DFT results

Calculations on LiPtZn3 [Cmcm] with r2SCAN yield a G of 33 GPa and a Young's modulus of 89 GPa.